Calculated properties

| crystal | symmetry | functional | width of hyperbolic range [eV] | mean interband ε2 from 800 to 2500 nm |
|---|---|---|---|---|
| Ca<sub>2</sub>Cu<sub>2</sub>Si | C2/c, monoclinic | DFT (r2SCAN) | 0.00 | 39 |
| CaIrSi<sub>3</sub> | I4mm, tetragonal | DFT (r2SCAN) | 0.00 | 44 |
| Zr<sub>2</sub>V<sub>3</sub>Rh | R-3m, rhombohedral | DFT (r2SCAN) | 0.00 | 60 |
| ScPt<sub>2</sub>In<sub>2</sub> | Pmmn, orthorhombic | DFT (r2SCAN) | 0.00 | 29 |
| PdPt<sub>9</sub>Sb<sub>2</sub> | P4/mmm, tetragonal | DFT (r2SCAN) | 0.00 | 55 |
| Pd<sub>3</sub>Ag<sub>2</sub>Ga<sub>8</sub> | P2/m, monoclinic | DFT (r2SCAN) | 0.00 | 55 |
| CuAg<sub>4</sub>In | P4/mmm, tetragonal | DFT (r2SCAN) | 0.00 | 15 |
| V<sub>5</sub>W<sub>2</sub>Mo<sub>4</sub> | C2/m, monoclinic | DFT (r2SCAN) | 0.00 | 43 |
| Sc<sub>3</sub>Ir | Cmcm, orthorhombic | DFT (r2SCAN) | 0.00 | 37 |
| ScHfIrAu | P4mm, tetragonal | DFT (r2SCAN) | 0.00 | 38 |
| LaRhZn<sub>2</sub> | Pmmn, orthorhombic | DFT (r2SCAN) | 0.00 | 43 |
| SbN<sub>2</sub>Te<sub>2</sub> | C2/m, monoclinic | r²SCAN+rVV10 | 0.41 | 3.1 |
| SrGaGe | P3m1, trigonal | DFT (r2SCAN) | 0.00 | 5.8 |
| Mg<sub>4</sub>CuAg<sub>2</sub> | R-3m, rhombohedral | DFT (r2SCAN) | 0.00 | 46 |
| CaMg<sub>2</sub>Ga | Cmcm, orthorhombic | DFT (r2SCAN) | 0.00 | 29 |
| CaLaNi4Sn2 | P-6m2 | DFT (r2SCAN) | 0.00 | 19 |
| V<sub>3</sub>W<sub>3</sub>Mo<sub>2</sub> | Immm, orthorhombic | DFT (r2SCAN) | 0.00 | 38 |
| TiNb<sub>6</sub>Au | Amm2, orthorhombic | DFT (r2SCAN) | 0.00 | 62 |
| La<sub>2</sub>Ir<sub>3</sub>AuGa<sub>4</sub> | P-4m2, tetragonal | DFT (r2SCAN) | 0.00 | 37 |
| Y2AuZn | P4/mmm | DFT (r2SCAN) | 0.00 | 33 |
| WPd4Ag | Pmmm | DFT (r2SCAN) | 0.00 | 40 |
| Y<sub>3</sub>In<sub>5</sub> | Cmcm, orthorhombic | DFT (r2SCAN) | 0.00 | 38 |
| Sr<sub>2</sub>Pt<sub>3</sub>Ga<sub>4</sub>Sn | P-4m2, tetragonal | DFT (r2SCAN) | 0.00 | 33 |
| Y2InS | R-3m | r²SCAN+rVV10 | 0.00 | 22 |
| CaPd<sub>6</sub>Bi | P4/mmm, tetragonal | DFT (r2SCAN) | 0.00 | 33 |
| In<sub>3</sub>Ga<sub>2</sub> | P4/mbm, tetragonal | DFT (r2SCAN) | 0.00 | 105 |
| La3MgIn12 | P4/mmm | DFT (r2SCAN) | 0.00 | 66 |
| Sr<sub>2</sub>Pd<sub>3</sub>CuSb<sub>4</sub> | P-4m2, tetragonal | DFT (r2SCAN) | 0.00 | 30 |
| Sr<sub>3</sub>Zn<sub>4</sub>Ga<sub>4</sub> | Immm, orthorhombic | DFT (r2SCAN) | 0.00 | 28 |
| ErPdAl | Pnma, orthorhombic | DFT (r2SCAN) | 0.00 | 36 |
| Ca<sub>2</sub>Au<sub>2</sub>In<sub>3</sub>Al | Cm, monoclinic | DFT (r2SCAN) | 0.00 | 29 |
| NiCu<sub>5</sub>Zn<sub>4</sub> | P4/mmm, tetragonal | DFT (r2SCAN) | 0.00 | 30 |